When a (100)-oriented surface of Ta2NbAl2 [P4/mbm, no. 127] (13.9 Å film) is calculated with DFT-HSE06, the calculated band gap is 0.00 eV.